{"formula": "indium gallium zinc oxide", "sg": "R3m", "case": "substitutional Ti impurity at the In site, modeled as ordered, 1 x 10^20 defects per cm^3 of charge +1, ignoring phonon scattering by free carriers, mean over all directions", "xc": "r²SCAN + T-matrix and Boltzmann transport", "remark": "this method missed its lab check on dopants that give free carriers; the defect's scattering is probably a little low; the real, disordered material conducts heat much less well; probably a little high, from the phonon mesh", "κL reduction at room temperature [%]": 11}